DFT results

Task: estimate the PBEsol result for Ag2ZrCl6 (space group R-3).
Answer: static k value 11.5

Q: What does PBEsol give for La2Si2O7 (space group C2/m, no. 12)?
A: The static k value is 10.9.